Relaxed structures from a DFT study of interstitial N at the perfect basal screw dislocation in GaN (P63mc)

They can include metastable forms and reference structures, such as a clean host or a free molecule. Learned potentials proposed many of the starting structures, and made any amorphous part.

The defect in the perfect supercell (Ga288N289, charge +3), relaxed in r2SCAN:
577
Lattice="16.5425 -15.5511 0 16.5425 15.5511 0 0 0 12.7345" pbc="T T T"
N 18.394 -13.641 0.026
Ga 14.673 -13.007 0.014
N 14.66 -11.03 0.031
N 20.278 -11.024 0.023
Ga 12.768 -10.372 0.04
N 12.867 -8.427 0.002
N 18.397 -8.376 0.028
N 23.894 -8.423 0.002
Ga 9.184 -7.78 0.002
Ga 14.681 -7.735 0.034
Ga 20.273 -7.723 0.001
N 9.195 -5.83 0.001
N 14.705 -5.812 0.003
N 20.222 -5.804 0
N 25.727 -5.83 0.001
Ga 7.355 -5.193 0.001
Ga 12.857 -5.173 0.001
Ga 18.38 -5.169 0.001
Ga 23.896 -5.182 0.002
N 7.359 -3.238 0.001
N 12.869 -3.231 0
N 23.886 -3.235 0.001
N 29.393 -3.245 0.002
Ga 3.695 -2.625 0.003
Ga 9.198 -2.599 0.001
Ga 14.704 -2.583 0
Ga 20.216 -2.582 0.002
Ga 25.724 -2.6 0.002
N 3.702 -0.66 0.005
N 31.217 -0.672 0.027
N 9.198 -0.647 0.001
N 14.707 -0.639 0
N 20.214 -0.637 0.001
N 25.723 -0.647 0.001
Ga 7.367 -0.014 0.001
Ga 12.871 0.001 0.001
Ga 18.378 0.008 0.001
Ga 23.884 -0.003 0.002
Ga 29.375 -0.025 0.009
N 7.357 1.943 -0.001
N 23.886 1.949 0.001
N 29.39 1.938 0.004
N 12.869 1.951 0.001
N 18.378 1.956 0.001
Ga 3.698 2.553 0.006
Ga 9.204 2.582 0.001
Ga 14.708 2.593 0.001
Ga 20.214 2.594 0.001
Ga 25.718 2.582 0.003
N 9.2 4.535 0
N 14.707 4.545 0
N 20.217 4.546 0
N 25.727 4.536 0.003
Ga 7.379 5.178 -0.001
Ga 12.873 5.179 0.001
Ga 18.379 5.184 0
Ga 23.882 5.178 0.002
N 12.865 7.133 0.001
N 18.38 7.139 0
N 23.895 7.13 0.001
Ga 9.199 7.77 0.002
Ga 14.704 7.77 0
Ga 20.217 7.771 0.001
N 14.7 9.729 -0.001
N 20.219 9.73 0.001
Ga 12.857 10.35 0.002
Ga 18.381 10.36 0.001
N 18.381 12.333 -0.001
Ga 14.685 12.918 0.017
Ga 1.876 -0.099 0.066
Ga 18.649 -10.194 0.423
N 15.623 -13.606 1.589
Ga 17.455 -12.991 1.605
N 11.92 -11.026 1.617
N 17.46 -11.017 1.613
Ga 15.61 -10.352 1.608
Ga 21.23 -10.37 1.65
N 10.108 -8.423 1.593
N 15.623 -8.413 1.592
N 21.14 -8.425 1.594
Ga 11.933 -7.773 1.602
Ga 22.996 -7.771 1.597
Ga 17.435 -7.725 1.632
N 6.438 -5.829 1.593
N 11.951 -5.829 1.592
N 17.458 -5.805 1.596
N 22.971 -5.827 1.593
Ga 10.108 -5.187 1.594
Ga 15.615 -5.16 1.6
Ga 21.144 -5.168 1.602
Ga 26.648 -5.192 1.594
N 4.603 -3.24 1.597
N 10.116 -3.238 1.593
N 15.623 -3.224 1.593
N 21.132 -3.228 1.594
N 26.641 -3.239 1.594
Ga 6.444 -2.606 1.595
Ga 11.95 -2.591 1.594
Ga 17.461 -2.581 1.593
Ga 22.972 -2.589 1.594
Ga 28.476 -2.608 1.597
N 0.907 -0.663 1.614
N 28.473 -0.651 1.6
N 6.446 -0.648 1.595
N 11.953 -0.643 1.592
N 17.462 -0.637 1.592
N 22.969 -0.641 1.593
Ga 4.618 -0.022 1.605
Ga 10.118 -0.007 1.593
Ga 15.624 0.005 1.592
Ga 21.132 0.003 1.593
Ga 26.632 -0.013 1.596
Ga 32.154 -0.027 1.602
N 4.602 1.942 1.595
N 10.114 1.946 1.592
N 26.638 1.941 1.595
N 15.624 1.953 1.592
N 21.132 1.953 1.592
Ga 6.456 2.567 1.596
Ga 11.955 2.587 1.592
Ga 17.46 2.595 1.592
Ga 22.967 2.589 1.594
Ga 28.465 2.567 1.603
N 6.473 4.525 1.6
N 11.953 4.54 1.592
N 17.462 4.547 1.592
N 22.972 4.541 1.593
Ga 10.122 5.176 1.592
Ga 15.626 5.183 1.592
Ga 21.132 5.181 1.592
Ga 26.618 5.177 1.603
N 10.108 7.129 1.593
N 15.623 7.138 1.592
N 21.138 7.135 1.592
Ga 11.949 7.767 1.594
Ga 17.462 7.77 1.592
Ga 22.974 7.768 1.593
N 11.941 9.72 1.594
N 17.462 9.73 1.591
Ga 15.62 10.348 1.597
Ga 21.142 10.353 1.596
N 15.618 12.306 1.599
Ga 17.454 12.924 1.606
N 18.383 -13.609 3.184
Ga 14.69 -12.976 3.189
N 14.702 -11.016 3.179
N 20.22 -11.015 3.185
Ga 12.852 -10.374 3.193
Ga 18.385 -10.374 3.248
N 12.866 -8.425 3.184
N 18.38 -8.425 3.184
N 23.896 -8.425 3.186
Ga 9.184 -7.781 3.187
Ga 14.689 -7.769 3.195
Ga 20.226 -7.768 3.19
N 9.195 -5.83 3.185
N 14.706 -5.826 3.185
N 20.215 -5.827 3.184
N 25.727 -5.83 3.185
Ga 7.355 -5.193 3.185
Ga 12.863 -5.18 3.186
Ga 18.385 -5.165 3.191
Ga 23.895 -5.185 3.187
N 7.36 -3.239 3.185
N 12.87 -3.235 3.184
N 18.379 -3.226 3.185
N 23.886 -3.237 3.185
N 29.401 -3.239 3.185
Ga 3.682 -2.61 3.187
Ga 9.198 -2.6 3.185
Ga 14.703 -2.583 3.187
Ga 20.217 -2.582 3.186
Ga 25.723 -2.6 3.186
N 3.678 -0.648 3.185
N 9.2 -0.648 3.185
N 14.707 -0.638 3.185
N 20.214 -0.637 3.185
N 25.721 -0.648 3.187
N 31.238 -0.649 3.187
Ga 1.843 -0.024 3.197
Ga 7.368 -0.016 3.188
Ga 12.871 0 3.184
Ga 18.378 0.006 3.184
Ga 23.883 -0.004 3.186
Ga 29.394 -0.018 3.188
N 7.361 1.94 3.187
N 12.87 1.95 3.184
N 23.885 1.947 3.186
N 29.405 1.941 3.185
N 18.377 1.955 3.184
Ga 3.685 2.57 3.189
Ga 9.205 2.58 3.186
Ga 14.708 2.592 3.184
Ga 20.213 2.593 3.184
Ga 25.717 2.581 3.188
N 9.206 4.534 3.187
N 14.708 4.544 3.183
N 20.216 4.545 3.184
N 25.721 4.535 3.191
Ga 7.387 5.177 3.197
Ga 12.873 5.178 3.184
Ga 18.379 5.182 3.184
Ga 23.881 5.178 3.187
N 12.865 7.131 3.185
N 18.38 7.137 3.184
N 23.894 7.131 3.185
Ga 9.198 7.771 3.186
Ga 14.704 7.766 3.185
Ga 20.218 7.768 3.185
N 14.7 9.722 3.186
N 20.221 9.723 3.186
Ga 12.862 10.355 3.185
Ga 18.383 10.351 3.187
N 18.384 12.31 3.188
Ga 14.694 12.941 3.189
N 15.618 -13.61 4.776
Ga 17.453 -12.994 4.776
N 11.944 -11.019 4.777
N 17.44 -11.033 4.776
Ga 15.602 -10.372 4.777
Ga 21.161 -10.373 4.776
N 10.109 -8.424 4.776
N 15.624 -8.424 4.776
N 21.137 -8.424 4.776
Ga 11.937 -7.778 4.776
Ga 17.454 -7.764 4.776
Ga 22.984 -7.776 4.776
N 6.437 -5.828 4.776
N 11.951 -5.831 4.776
N 17.461 -5.825 4.776
N 22.97 -5.83 4.776
Ga 10.11 -5.189 4.776
Ga 15.621 -5.174 4.776
Ga 21.14 -5.179 4.776
Ga 26.649 -5.191 4.776
N 4.601 -3.238 4.776
N 10.116 -3.238 4.776
N 15.624 -3.231 4.776
N 21.131 -3.234 4.776
N 26.643 -3.239 4.776
Ga 6.441 -2.606 4.776
Ga 11.951 -2.593 4.776
Ga 17.459 -2.58 4.776
Ga 22.97 -2.592 4.776
Ga 28.479 -2.606 4.776
N 0.913 -0.648 4.776
N 6.439 -0.649 4.776
N 11.955 -0.644 4.776
N 17.461 -0.636 4.776
N 22.966 -0.643 4.776
N 28.48 -0.649 4.776
Ga 4.607 -0.019 4.776
Ga 10.12 -0.008 4.776
Ga 15.624 0.006 4.776
Ga 21.131 0.004 4.776
Ga 26.638 -0.012 4.776
Ga 32.156 -0.021 4.776
N 4.6 1.943 4.776
N 10.117 1.944 4.776
N 26.645 1.943 4.776
N 15.623 1.955 4.776
N 21.131 1.953 4.776
Ga 6.448 2.576 4.776
Ga 11.957 2.587 4.776
Ga 17.461 2.594 4.776
Ga 22.965 2.588 4.776
Ga 28.476 2.577 4.776
N 6.441 4.534 4.776
N 11.957 4.539 4.776
N 17.462 4.546 4.776
N 22.968 4.54 4.776
Ga 10.129 5.177 4.776
Ga 15.625 5.18 4.776
Ga 21.13 5.18 4.776
Ga 26.639 5.176 4.776
N 10.11 7.129 4.776
N 15.623 7.133 4.776
N 21.137 7.133 4.776
Ga 11.951 7.768 4.776
Ga 17.46 7.767 4.776
Ga 22.973 7.769 4.776
N 11.942 9.722 4.776
N 17.459 9.723 4.776
Ga 15.621 10.354 4.776
Ga 21.142 10.356 4.776
N 15.621 12.313 4.776
Ga 17.459 12.939 4.776
Ga 18.385 -10.374 6.304
N 18.383 -13.609 6.369
Ga 14.69 -12.976 6.364
N 14.702 -11.016 6.375
N 20.22 -11.015 6.367
Ga 12.852 -10.374 6.36
N 12.866 -8.425 6.369
N 18.38 -8.425 6.368
N 23.896 -8.425 6.366
Ga 9.184 -7.781 6.366
Ga 14.69 -7.769 6.357
Ga 20.226 -7.768 6.362
N 9.195 -5.83 6.368
N 14.706 -5.826 6.368
N 20.215 -5.827 6.369
N 25.727 -5.83 6.367
Ga 7.355 -5.193 6.367
Ga 12.863 -5.181 6.366
Ga 18.385 -5.165 6.361
Ga 23.895 -5.185 6.366
N 7.36 -3.239 6.367
N 12.87 -3.235 6.368
N 18.379 -3.226 6.367
N 23.886 -3.237 6.368
N 29.401 -3.239 6.367
Ga 3.682 -2.61 6.366
Ga 9.198 -2.6 6.367
Ga 14.703 -2.583 6.366
Ga 20.217 -2.582 6.366
Ga 25.723 -2.6 6.367
N 3.679 -0.648 6.367
N 9.2 -0.648 6.367
N 14.707 -0.638 6.368
N 20.214 -0.637 6.368
N 25.721 -0.648 6.365
N 31.238 -0.649 6.366
Ga 1.843 -0.024 6.355
Ga 7.368 -0.016 6.364
Ga 12.871 0 6.368
Ga 18.378 0.006 6.368
Ga 23.883 -0.004 6.367
Ga 29.394 -0.018 6.365
N 7.361 1.94 6.365
N 12.87 1.95 6.369
N 23.885 1.947 6.367
N 29.405 1.941 6.368
N 18.377 1.955 6.368
Ga 3.686 2.57 6.364
Ga 9.205 2.58 6.367
Ga 14.708 2.592 6.369
Ga 20.213 2.593 6.368
Ga 25.717 2.581 6.365
N 9.206 4.534 6.365
N 14.708 4.544 6.369
N 20.216 4.545 6.369
N 25.722 4.535 6.362
Ga 7.387 5.177 6.355
Ga 12.873 5.178 6.369
Ga 18.379 5.182 6.369
Ga 23.881 5.178 6.365
N 12.865 7.131 6.368
N 18.38 7.136 6.369
N 23.894 7.131 6.368
Ga 9.198 7.771 6.367
Ga 14.704 7.766 6.367
Ga 20.218 7.768 6.367
N 14.7 9.722 6.366
N 20.221 9.723 6.367
Ga 12.862 10.355 6.367
Ga 18.383 10.351 6.365
N 18.384 12.31 6.364
Ga 14.694 12.941 6.364
Ga 17.455 -12.991 7.948
N 11.921 -11.026 7.936
N 17.461 -11.017 7.94
Ga 15.611 -10.352 7.945
Ga 21.231 -10.371 7.902
Ga 17.435 -7.725 7.92
N 0.907 -0.663 7.938
Ga 4.618 -0.022 7.947
Ga 28.465 2.567 7.949
Ga 26.618 5.177 7.949
Ga 17.454 12.924 7.946
N 15.623 -13.606 7.964
N 10.108 -8.423 7.96
N 15.623 -8.413 7.96
N 21.14 -8.425 7.959
Ga 11.933 -7.773 7.951
Ga 22.996 -7.771 7.955
N 6.438 -5.829 7.96
N 11.952 -5.829 7.96
N 17.458 -5.805 7.956
N 22.971 -5.827 7.959
Ga 10.108 -5.187 7.959
Ga 15.615 -5.16 7.952
Ga 21.144 -5.168 7.95
Ga 26.648 -5.192 7.959
N 4.603 -3.24 7.955
N 10.116 -3.238 7.96
N 15.623 -3.224 7.959
N 21.132 -3.228 7.958
N 26.641 -3.239 7.959
Ga 6.444 -2.606 7.958
Ga 11.95 -2.591 7.958
Ga 17.461 -2.581 7.96
Ga 22.972 -2.589 7.959
Ga 28.476 -2.608 7.956
N 28.473 -0.651 7.953
N 6.446 -0.648 7.958
N 11.953 -0.643 7.96
N 17.462 -0.637 7.96
N 22.969 -0.641 7.96
Ga 10.118 -0.007 7.959
Ga 15.624 0.005 7.96
Ga 21.132 0.003 7.96
Ga 26.632 -0.013 7.956
Ga 32.154 -0.027 7.95
N 4.602 1.942 7.957
N 10.114 1.946 7.96
N 26.638 1.941 7.958
N 15.624 1.953 7.96
N 21.132 1.953 7.96
Ga 6.456 2.567 7.956
Ga 11.955 2.587 7.96
Ga 17.46 2.595 7.96
Ga 22.967 2.589 7.959
N 6.473 4.525 7.952
N 11.953 4.54 7.96
N 17.462 4.547 7.961
N 22.972 4.541 7.959
Ga 10.122 5.176 7.96
Ga 15.626 5.183 7.96
Ga 21.132 5.181 7.96
N 10.108 7.129 7.959
N 15.623 7.138 7.961
N 21.138 7.135 7.96
Ga 11.949 7.767 7.959
Ga 17.462 7.77 7.96
Ga 22.974 7.768 7.96
N 11.941 9.72 7.958
N 17.462 9.73 7.961
Ga 15.62 10.348 7.956
Ga 21.142 10.353 7.957
N 15.618 12.306 7.953
Ga 18.649 -10.194 9.13
N 18.394 -13.642 9.526
Ga 14.673 -13.007 9.538
N 14.661 -11.03 9.522
N 20.279 -11.024 9.528
Ga 12.769 -10.372 9.513
N 18.397 -8.376 9.524
Ga 14.681 -7.735 9.519
N 14.705 -5.812 9.549
Ga 3.695 -2.625 9.549
N 3.702 -0.66 9.547
N 31.217 -0.672 9.525
Ga 1.877 -0.098 9.486
Ga 29.375 -0.025 9.543
N 29.39 1.938 9.548
Ga 3.698 2.553 9.546
Ga 25.718 2.582 9.55
N 25.727 4.536 9.549
Ga 14.685 12.918 9.536
N 12.867 -8.427 9.551
N 23.894 -8.423 9.55
Ga 9.184 -7.78 9.551
Ga 20.273 -7.723 9.551
N 9.195 -5.83 9.552
N 20.222 -5.804 9.552
N 25.727 -5.83 9.551
Ga 7.355 -5.193 9.551
Ga 12.857 -5.173 9.551
Ga 18.38 -5.169 9.551
Ga 23.896 -5.182 9.55
N 7.359 -3.238 9.551
N 12.869 -3.231 9.552
N 18.377 -3.231 9.554
N 23.886 -3.235 9.551
N 29.393 -3.245 9.55
Ga 9.198 -2.599 9.551
Ga 14.704 -2.583 9.552
Ga 20.216 -2.582 9.55
Ga 25.724 -2.6 9.551
N 9.198 -0.647 9.552
N 14.707 -0.639 9.553
N 20.214 -0.637 9.551
N 25.723 -0.647 9.551
Ga 7.367 -0.014 9.551
Ga 12.871 0.001 9.552
Ga 18.378 0.008 9.551
Ga 23.884 -0.003 9.551
N 7.357 1.943 9.553
N 23.886 1.949 9.551
N 12.869 1.951 9.552
N 18.378 1.956 9.552
Ga 9.204 2.582 9.552
Ga 14.708 2.593 9.552
Ga 20.214 2.594 9.552
N 9.2 4.535 9.553
N 14.707 4.545 9.552
N 20.217 4.546 9.552
Ga 7.379 5.178 9.553
Ga 12.873 5.179 9.552
Ga 18.379 5.184 9.552
Ga 23.882 5.178 9.551
N 12.865 7.133 9.551
N 18.38 7.139 9.553
N 23.895 7.13 9.552
Ga 9.199 7.77 9.55
Ga 14.704 7.77 9.552
Ga 20.217 7.771 9.551
N 14.7 9.729 9.553
N 20.219 9.73 9.551
Ga 12.857 10.35 9.551
Ga 18.381 10.36 9.552
N 18.381 12.333 9.553
N 15.55 -13.692 11.143
Ga 17.43 -13.625 11.143
N 17.034 -11.34 11.148
N 11.938 -11.017 11.144
N 17.975 -10.726 11.142
Ga 21.18 -10.351 11.143
Ga 15.131 -10.224 11.144
N 10.11 -8.424 11.143
N 15.606 -8.408 11.144
N 21.139 -8.412 11.143
Ga 11.933 -7.772 11.144
Ga 17.46 -7.776 11.143
Ga 23.001 -7.77 11.143
N 6.439 -5.829 11.143
N 11.952 -5.829 11.143
N 17.461 -5.847 11.143
N 22.973 -5.826 11.143
Ga 10.107 -5.187 11.143
Ga 15.621 -5.17 11.143
Ga 21.15 -5.157 11.143
Ga 26.647 -5.192 11.143
N 4.605 -3.242 11.143
N 10.115 -3.237 11.143
N 15.627 -3.232 11.143
N 21.134 -3.222 11.143
N 26.641 -3.239 11.143
Ga 6.446 -2.606 11.143
Ga 11.949 -2.589 11.143
Ga 17.461 -2.578 11.143
Ga 22.975 -2.586 11.143
Ga 28.476 -2.61 11.143
N 28.478 -0.651 11.143
N 0.913 -0.572 11.143
N 6.441 -0.647 11.143
N 11.953 -0.641 11.143
N 17.461 -0.636 11.143
N 22.969 -0.639 11.143
Ga 32.07 -0.126 11.143
Ga 4.614 -0.023 11.143
Ga 10.118 -0.006 11.143
Ga 15.624 0.007 11.143
Ga 21.132 0.003 11.143
Ga 26.633 -0.013 11.143
N 4.596 1.947 11.143
N 10.114 1.946 11.143
N 26.64 1.944 11.143
N 15.624 1.955 11.143
N 21.132 1.953 11.143
Ga 6.453 2.578 11.143
Ga 11.955 2.588 11.143
Ga 17.461 2.596 11.143
Ga 22.966 2.589 11.143
Ga 28.466 2.57 11.144
N 6.441 4.536 11.143
N 11.953 4.54 11.143
N 17.462 4.547 11.143
N 22.972 4.542 11.143
Ga 10.123 5.176 11.143
Ga 15.625 5.183 11.143
Ga 21.132 5.183 11.143
Ga 26.622 5.177 11.143
N 10.107 7.129 11.143
N 15.623 7.138 11.143
N 21.137 7.137 11.143
Ga 11.949 7.766 11.143
Ga 17.461 7.773 11.143
Ga 22.975 7.768 11.143
N 11.939 9.72 11.143
N 17.46 9.735 11.143
Ga 15.621 10.359 11.143
Ga 21.144 10.351 11.143
N 15.62 12.332 11.143
Ga 17.459 12.945 11.143
N 18.377 -3.232 12.733
